Q: What does r2SCAN+rVV10 give for C₁₄H₁₄O₄ (P1̄)?
A: The ΔEf is -0.2 eV per atom.